- Er₂SbO₂ (space group I4/mmm): DFT (r2SCAN) formation enthalpy -2.93 eV/atom
- Mo2Ru (space group Fd-3m): revTPSS (remark: doubtful: it includes the strain energy of another functional's geometry) formation enthalpy 0.38 eV/atom
- Zr₂TiS₃H₃Cl₃ (space group Cm): MACE-MPA-0+D3(BJ) (machine-learned potential) formation enthalpy -1.35 eV/atom
- Zr₂PdCu (space group P4/mmm): AM05 formation enthalpy -0.35 eV/atom
- HfTa₂Nb₃C₆ (space group P4/mmm): optPBE-vdW formation enthalpy -0.74 eV/atom
- KTlSe₃ (space group Cmc2₁): hybrid DFT (HSE06) formation enthalpy -0.58 eV/atom
- Hf2Ti2O (space group P-3m1): TPSS formation enthalpy -0.99 eV/atom
- Hf₂Mo (space group P3̄m1): DFT (r2SCAN) formation enthalpy 0.05 eV/atom
- MgLu₂Ag (space group Fm3̄m): PBEsol+SOC formation enthalpy -0.12 eV/atom
- Ba₄SbP (space group P4/mmm): DFT (PBEsol) formation enthalpy -0.87 eV/atom
- Hg2PbSSe2 (space group P3m1): PET-MAD-S 1.6 (machine-learned potential) formation enthalpy -0.30 eV/atom
- Y₆AsPS₄ (space group C2/m): hybrid DFT (HSE06) formation enthalpy -2.12 eV/atom
- Pt5Sn2 (space group P4/mmm): hybrid DFT (HSE06) (remark: doubtful: it includes the strain energy of another functional's geometry) formation enthalpy -0.53 eV/atom
- Ga₄AlN₅ (space group R3m): r2SCAN+D3(BJ) formation enthalpy -0.88 eV/atom
- CdSc₂O (space group R3m): RPA@r2SCAN (remark: doubtful: it includes the strain energy of another functional's geometry) formation enthalpy -1.59 eV/atom
- SrIr₂In₂ (space group I4/mmm): hybrid DFT (HSE06) formation enthalpy -0.37 eV/atom
- Pt₃ZnGa₂ (space group P4/mmm): DFT-LDA (remark: doubtful: it includes the strain energy of another functional's geometry) formation enthalpy -0.53 eV/atom
- PdGe (space group R3̄m): AM05 formation enthalpy -0.30 eV/atom
- orthorhombic Cu2GeSe3 (space group Imm2): DFT (PBEsol) formation enthalpy -0.23 eV/atom [observed: formation enthalpy = -173.9 kJ/mol (298 K, EMF)]
- Ga2TeS (space group C2/m): SCAN+rVV10 formation enthalpy -0.50 eV/atom
- In2BiSbS6 (space group Pmn21): SOGGA formation enthalpy -0.47 eV/atom
- Ca₃In₂Ga (space group Cmmm): DFT (r2SCAN) formation enthalpy -0.54 eV/atom
- MgGaNO (space group Pca2₁): DFT (r2SCAN) formation enthalpy -1.68 eV/atom
- Ag₂B₂S₃Se (space group C2): LDA+SOC (remark: doubtful: it includes the strain energy of another functional's geometry) formation enthalpy -0.26 eV/atom